- Na₂Bi₂Se₃S (Imm2): SevenNet-l3i5 (machine-learned potential) cell volume per atom 26.4 Å^3/atom
- silicon(IV) oxide (P1), substitutional Ag on the Si site (site 2 of 4), sublattice concentration 1/8: GGA-PBE (remark: doubtful) energy of substitution 10.95 eV
- FeCo₈Se₄S₄ (I4/mmm): GGA-PBE (remark: doubtful: it includes the strain energy of another functional's geometry) ΔE_mix vs. Fm-3m FeCo₈S₈ and Fm-3m FeCo₈Se₈ 24.15 meV atom⁻¹
- YLuNb2O8 (P1): MACE-MPA-0 (machine-learned potential) GH 71.75 GPa, Hill Young's modulus EH 186.7 GPa, highest zone-center phonon frequency of the computed cell 729.0 cm^-1, ΔE_mix vs. P21 YNbO₄ and P21 LuNbO₄ 2.327 meV atom⁻¹, Poisson's ratio (Hill) 0.301, aggregate compressional wave velocity VP 6.216 km s⁻¹